{"formula": "aqueous [Sb(C3H2O4)(OH)2(H2O)]⁻", "case": "seesaw, singlet, ligand bound by 1 carboxyl O; ligand, in any protonation state: malonate", "xc": "ωB97M-V/SMD//B3LYP-D4 with no outer waters", "WBI(Sb–O_carboxyl)": 0.50, "lowest Sb–OH WBI": 0.68, "highest Wiberg bond index (WBI) between Sb and a hydroxide ligand": 0.72, "Sb–OH2 Wiberg bond index": 0.15}